Simulation summary

* a-InZnO (In:Zn = 1:1), In atom (bonded to 6 O; 3.45 Å from the defect) at an O vacancy (charge +2; the missing O was bonded to 3 In and 1 Zn; nearest metals Zn at 1.8 Å, In at 2.5 Å, In at 2.7 Å, In at 2.7 Å and Zn at 3.0 Å): r²SCAN (remark: not checked against measurements; a learned potential made the glass; includes a lasting rearrangement of the glass; without the cell's charged background, about 0.2 eV higher per unit of positive charge; with the core hole its sign may differ) initial-state ΔBE(In 1s) vs. the In mean in the defect-free film 0.25 eV, initial-state ΔBE(In 1s) vs. the same atom without the defect 0.12 eV
* amorphous phase of Zr2Al2O7, one N2 molecule, most favorable site in one cell, center to nearest glass atom 2.17 Å before insertion, shortest contact after insertion 2.47 Å for N–Zr, no thermal motion: r2SCAN+rVV10 (remark: a learned potential made the glass; bonds of the glass change; for the intact gas, which may also react with the glass) QTAIM charge of the molecule -0.12 e, separation of the bonded atoms in the molecule 1.117 Å, max. glass-atom displacement 1.32 Å, glass deformation energy E_def 0.68 eV, deformation energy E_def remaining after guest removal 0.12 eV
* isolated Ni adatom on Pt(111) under 1.5% biaxial compressive strain: transition-state theory on r2SCAN+rVV10 (remark: not checked against measurements) adatom hop rate per path along the easy diffusion direction at 25 °C 2.3e+08 s⁻¹, adatom hop rate per path along the easy diffusion direction at 100 °C 1.6e+09 s⁻¹, adatom hop rate per path along the easy diffusion direction at 250 °C 1.4e+10 s⁻¹, adatom hop rate per path along the easy diffusion direction at 400 °C 4.6e+10 s⁻¹
* SiF3CH3(ads) → CH3(ads) + SiF3(ads) on mixed-terminated (Co/Si) CoSi2(110): RPBE//rev-vdW-DF2 (remark: DFT didn't follow the whole path) transition-state energy referenced to the vapour-phase reactant 1.55 eV
* reaction Ni(acac)* → Ni* + acac* on Al-terminated Ni2Al3(10-11), acac: acetylacetonate: harmonic transition-state theory on rev-vdW-DF2 (remark: this method missed its lab check on barriers; the barrier may be too low, as DFT didn't follow the whole path; the barrier may be far too high, as the path may not begin at the reactant's lowest pose; an earlier saddle may be higher) log10 of the forward rate constant in s⁻¹ at 200 °C 3.3, log10 of the forward rate constant in s⁻¹ at 300 °C 5.2, log10 of the forward rate constant in s⁻¹ at 400 °C 6.4, log10 of the reverse rate constant in s⁻¹ at 300 °C, per site at unit coverages 5.3
* amorphous phase of Si4O5N2, one H2 molecule, at one cell's bottleneck, in a ring of 7 Si, 4 N and 3 O atoms, centred 2.22 Å from the nearest atom of the undisturbed glass, closest contact H to O 2.25 Å: r2SCAN+rVV10 (remark: not checked against measurements; a learned potential made the glass) permeation barrier (highest point on the lowest-barrier path through the glass, relative to the free gas) 0.24 eV, diffusion energy barrier ΔE_diff (top of the easiest pathway through the glass, with the lowest-energy site as zero) 0.36 eV, ΔE_ZPE for the barrier to permeation 0.12 eV
* W on Zn's site with added H near the interface of amorphous Al2O3 on amorphous InGaZn4O7, 2.7 Å into the amorphous InGaZn4O7 from interface 1: HSE (remark: one site in one model; includes a wider rearrangement of the stack; an unsure charge correction; not checked against measurements) binding energy of H relative to a free H atom (positive if bound), Fermi level at the VBM of amorphous InGaZn4O7 5.06 eV, binding energy E_b referenced to an isolated H atom, positive for a bound state, for the Fermi level at the middle of the amorphous InGaZn4O7 band gap 3.83 eV, hydrogen binding energy (positive when bound, relative to the free atom) for E_F at the bottom of the conduction band of amorphous InGaZn4O7 2.59 eV
* clean Al(111) surface after addition of 3.6 Cl/nm², recoil ejection of Cl from the surface, PKA: outermost Cl with 1 Cl–Al bond to the surface, direction: outward normal, cell: 0.83 nm², temperature: 0 K: PBEsol on r2SCAN geometries (remark: the same calculation in r2SCAN missed its lab check on differences between elements' cohesive energies) energy required to fully detach neutral Cl without re-optimisation of any atomic positions 4.59 eV
* a-GaZnO (Ga:Zn = 1:1), O atom (bonded to 1 Ga and 2 Zn; 3.40 Å from the defect) at interstitial H (charge +1; as a hydroxyl; nearest metals Ga at 2.4 Å, Zn at 2.6 Å, Zn at 2.9 Å, Ga at 3.2 Å and Zn at 3.2 Å): r²SCAN (remark: not checked against measurements; a learned potential made the glass; includes a lasting rearrangement of the glass; without the cell's charged background, about 0.2 eV higher per unit of positive charge; with the core hole its sign may differ) initial-state ΔBE(O 1s) vs. the O mean in the defect-free film -0.37 eV, initial-state ΔBE(O 1s) vs. the same atom without the defect 0.10 eV
* TiO2(110) (rutile, clean surface), Ti atom (in Cl3Ti; bonded to 3 Cl, and to 3 O of the surface) of the adsorbed product of the step TiCl4 → TiCl3* + Cl*, coverage 0.87 × 10¹⁴ cm⁻²: r2SCAN+rVV10 (remark: the product may have lower forms) minimum Ti–Cl bond length 2.18 Å, maximum Ti–Cl bond length 2.45 Å, shortest adsorbate–surface Ti–O distance 1.88 Å, longest Ti–O(surf) bond length 2.24 Å, height above the topmost non-hydrogen atom of the adsorbate-free surface 0.9 Å
* AlN(10-10), with one F on each top Al and one H on each top N, B atom (in BCl2; bonded to 2 Cl, and to F of the surface) of reacted BCl3 (split into BCl2F (with F from the slab, with no bond to the surface) and Cl (on Al)), coverage 1.08 × 10¹⁴ cm⁻²: PBEsol ΔSCF on r2SCAN+rVV10 geometries (remark: its lab check passed, but had no case like this; other products may be lower) E_B(B 1s) (adsorbate-free surface E_vac = 0, calibrated to one experimental line) 200.13 eV
* reaction Si2Cl6* → 2 SiCl3* on Si-terminated tetragonal MoSi2(112) precovered with 16.9 Si per nm², periodic surface cell of 1.24 square nanometres: harmonic transition-state theory on rev-vdW-DF2 (remark: this method missed its lab check on clean surfaces' barriers; the layer has a lower arrangement that the search missed; the surface itself rearranges; counts from the reactant's rearranged layer; a lower path, on which other bonds change too, may exist; DFT didn't follow the whole path; may be too fast, as any rise to the separated fragments isn't counted) log10 of the reaction probability per gas-surface collision at 300 °C -5.2
* P-4m2 phase of GaAlAs2 with beryllium substituted for 3.12% of its gallium atoms (3.4×10²⁰ dopants per cm³), chemically ordered alloy, periodic neutral impurities, r2SCAN lattice of the undoped host, spin-orbit coupling neglected: LAK on r2SCAN geometries (remark: the same calculation in HSE06 missed its lab check) blue shift of the absorption edge 0.145 eV, hole Drude effective mass 0.489 m_e, unscreened plasma energy ħω_p 0.982 eV
* ZrB2 (P6/mmm), Ir on Zr's site: r²SCAN Bader charge on Ir -0.47 e, local magnetic moment on Ir 0 μ_B, V_rel -0.8 Å^3, minimum Ir-B distance 2.24 Å
* wurtzite GaN (P63mc), Mg on Ga's site next to a vacancy of Ga, net spin 2 μB at charge 0 and 3 μB at charge -1, in a metastable form at charge 0: HISS (remark: may be a broken-symmetry spin state; the spin is unsure; this method missed its lab check) transition level ε(0/-1) measured from the VBM 1.61 eV, transition level ε(0/-1) measured down from the CBM 2.45 eV
* HZO (HfZrO4) (Pc, #7), Ga–vacancy defect pair (Ga_Hf–Vac_O), ferroelectric orthorhombic phase with alternating (001) planes of Hf and Zr, q = +2, S = 1/2, at the O site neighboring 2 Hf and 1 Zr at 2.11 Å on average, near-C1 symmetry: HSE integrated spin density summed over all Ga sites -0.01 electrons, integrated spin density summed over all Hf sites -0.01 electrons, integrated spin density summed over all O sites 1.03 electrons, integrated spin density summed over all Zr sites -0.02 electrons
* an adlayer of Al(CH3) on Rh(100), 1.16 nm² cell: RPBE//rev-vdW-DF2 (remark: not checked against measurements; at best metastable in rev-vdW-DF2; a forced packing, past saturation) E_f per adsorbate at 11.2 nm⁻² (average, referenced to Al(s), CH4(g) and H2(g)) -0.39 eV, E_f per adsorbate at 12.0 nm⁻² (average, referenced to Al(s), CH4(g) and H2(g)) -0.04 eV
* orthorhombic Hf0.5Zr0.5O2 thin film between (111)-oriented TiN electrodes, with 5.6 additional oxygen atoms per square nanometer, added F atom (bonded to 6 Ti at 2.19 to 2.45 Å; 1.0 Å into the electrode from the electrode's outer plane that the polarization points towards) at F on N's site (1.0 Å into the electrode from the electrode's outer plane that the polarization points towards) in a stack: LAK ΔSCF on r2SCAN geometries (remark: atoms' shifts narrowly missed their lab check; one small model of the interface; the oxide has a head-to-head domain wall) Fermi-level-referenced F 1s binding energy (calibrated with one measured line) 687.34 eV
* diamond(001)-2×1 with the rest of the surface covered by H, reaction F* + H* → HF(g) (recombinative desorption) at the two atoms of one dimer (C-F and C-H), 1.01 nm² simulation cell: r2SCAN+rVV10 TS distance between the F and H atoms that become bonded 1.24 Å, d(C–H) at the TS (bond cleaved) 1.32 Å, d(C–F) at the TS (bond cleaved) 2.41 Å, lower bound on the imaginary frequency of the transition state 1412 cm-1
* interstitial H in amorphous In-W oxide (In:W = 5:1), 165-atom sample no. 2: HSE06 (relaxed in HSE06) + transition-state theory with r2SCAN prefactors (remark: a learned potential made the glass; the activation energy is too high, to judge by measurements on In-Ga-Zn oxides) E_a(D) of the defect (q = +1, 100–400 °C) 1.68 eV, lg(D_0 / cm² s⁻¹), charge state +1, Arrhenius fit over 100–400 °C -0.7
* near-interface V_Ga, fully strained (pseudomorphic) Al0.5Ga0.5N on GaN(0001), depth 1.6 Å in Al0.5Ga0.5N from interface 1, GaN Ga-face (0001) contacting Al0.5Ga0.5N, bonded to 4 N: HISS (remark: one site in one model; a metastable level in HSE06; the defect moves or rebonds away from this site; a broken-symmetry spin state; the same calculation in HSE06 missed its lab check) (+2/+1) charge transition level above the VBM of GaN 0.35 eV
* transition state for the gas-phase ligand-exchange reaction Mo(CH2CHCH2)4 + Si2H6 → MoH(CH2CHCH2)3 + CH2CHCH2SiH2SiH3, singlet reaction channel: ωB97X-D3(BJ) r(Mo–C) for the bond being broken 2.59 Å, Mayer bond order of the scissile molybdenum–carbon bond 0.36, r(Si–H) for the bond being broken 1.67 Å, Mayer bond order of the scissile silicon–hydrogen bond 0.35, bond-forming Mo···H distance 1.71 Å, Mayer bond order of the incipient Mo···H bond 0.53
* Ruddlesden-Popper Sr5Ti4O13 with 4 Ca for Sr in 2 formula units, lowest arrangement found, stress-free, space group C2221, the ideal Ruddlesden-Popper cell's axes a ≤ b: GGA-PBEsol (remark: the same calculation in r2SCAN+rVV10 missed its lab check) frequency of the soft mode polarized along a 37 cm-1, frequency of the soft mode polarized along b 37 cm-1, polar soft-mode frequency ω_SM along c 171 cm-1, soft-mode fraction of the ionic dielectric constant along a 0.37, ratio of the soft-mode dielectric strength to the ionic permittivity along b 0.37, c-axis soft-mode contribution normalized to the c-axis ionic dielectric constant 0.18
* vacancy on the Ga site near the interface of HfO2 and GaN (0001), interface 2: N-polar GaN(000-1) against HfO2, site 1.6 Å into GaN with 4 N neighbours: r²SCAN (remark: one site in one model; the defect moves or rebonds away from this site; includes a wider rearrangement of the stack; not converged with the cell's size; the same calculation in HSE06 missed its lab check) effective correlation energy U_eff at charge state +3 -0.02 eV
* 2H-molybdenum(IV) sulfide (P63/mmc, #194), N–vacancy defect pair (N_S–Vac_S), 2H polytype, at the measured lattice, charge 0, Cs but nearly C3v symmetry, local vibrational mode: the 3rd highest of 3: r²SCAN (remark: may lie within the host's longitudinal optical band) change in harmonic vibrational frequency on ¹⁵N labelling of the ¹⁴N atom of the defect -7.9 cm-1
* H interstitial defect in the vicinity of the orthorhombic HfO2(100)/a-SiO2 interface, 4.0 Å into orthorhombic HfO2 from interface 2, bonded to 1 O in charge state +1 and to 3 Hf in charge state -1: HSE (remark: one site in one model; a metastable level; the H stays a proton, with its electrons on the stack's own atoms; this method missed its lab check; includes rebonding) optical (0 → +1) transition level above the o-HfO2 VBM 3.89 eV, E_rel (q: 0 → +1, after the vertical transition) 1.33 eV, 1D configuration coordinate offset ΔQ, charge states +1/0 3.8 amu^½ Å
* a-GaZnO (Ga:Zn = 1:5), Zn atom (neighbours O at 1.80, 1.84 and 2.06 Å; nearest metal Ga at 2.75 Å; 2.06 Å from the defect) at an O vacancy (charge +2; the missing O was bonded to 1 Ga and 3 Zn; nearest metals Ga at 2.0 Å, Zn at 2.1 Å, Zn at 2.6 Å, Zn at 2.7 Å and Ga at 3.2 Å): LAK on r2SCAN geometries (remark: such values missed their lab check; a learned potential made the glass; the sign means little, as η is near 1) electric quadrupole interaction constant C_Q(⁶⁷Zn) 51.6 MHz, η_Q 0.92
* an O vacancy near the interface of amorphous Al2O3 on bixbyite In2O3(001), 4.0 Å into the amorphous Al2O3 from interface 1, at a site bonded to 3 Al, Fermi level at the VBM of bixbyite In2O3, against O2 molecules: HISS (remark: one site in one model; includes a wider rearrangement of the stack; not converged with the cell's size; a lower structure may be missing; not checked against measurements) formation energy of the +2 charge state -2.48 eV
* 4H-SiC(0001), with one OH on each top Si atom, ordered monolayer of the aminosilane C15H35NSi (O-H* + R-SiMe2(NMe2) → O-SiMe2R* + HNMe2, R = undecyl): rev-vdW-DF2 (remark: not checked against measurements; on the hexagonally stacked one of this polytype's two terraces; a small difference, which magnifies errors; at one density or more, the reference surface relaxed to a lower form) reaction energy per additional molecule as coverage goes from 2.44 to 3.05 nm⁻² (negative if favourable) -0.8 eV
* amorphous multicomponent oxide with In, Ga and Zn cations in a mole ratio of 2:3:1, Ga atom (bonded to 5 O; 3.28 Å from the defect) at an O vacancy (charge 0; the missing O was bonded to 2 In and 1 Ga; nearest metals Ga at 1.5 Å, In at 2.4 Å, In at 2.5 Å, Zn at 2.9 Å and Ga at 2.9 Å): LAK on r2SCAN geometries (remark: such values missed their lab check; a learned potential made the glass) quadrupole interaction constant C_Q of the ⁷¹Ga nucleus 21.6 MHz
* [Sn(C3H4N2)2(H2O)2]²⁺ dissolved in water, seesaw, singlet, ligand bound by 2 ring N, protonated at ring N ×2; ligand, in any protonation state: imidazole: ωB97M-V/SMD//B3LYP-D4 with 12 explicit outer waters net IAO charge on the outer-sphere waters 0.38 e
* amorphous Si3N4 functionalized with NH2 (4.3/nm²) and NH (4.3/nm²), etch step (*N)3Si(NH2) + HF(g) + HF(g) → (*N)3SiF + HF(g) + NH3(g) (HF replacing NH2, with a second HF as the proton's relay), four-coordinate Si site, Si-N = 1.72/1.75/1.77/1.77 Å in the initial state, 1.72 Å bond dissociates, 1.16 nm² periodic cell: HSE06-D3(BJ)//r2SCAN+rVV10 (remark: r2SCAN+rVV10 missed its lab check on barriers; a higher saddle may lie on the way; its edge-sharing tetrahedra may be unusually reactive; one patch of a glass that a learned potential made; one site of one small amorphous model; the saddle covers only a later part of the step; the saddle covers only part of the step; the surface is metastable, as it has a lower form) ΔE‡_rev (adsorbed products → TS) 1.29 eV